DFT results

With MACE-MPA-0+D3(BJ) (machine-learned potential), we obtain for Si$_{2}$GeO$_{6}$ (space group C222, no. 21) (remark: doubtful: the cell and its end members may not have kept one structure) a mixing energy relative to SiO$_{2}$ and GeO$_{2}$ in the P6222 structure of 3.935 meV/atom.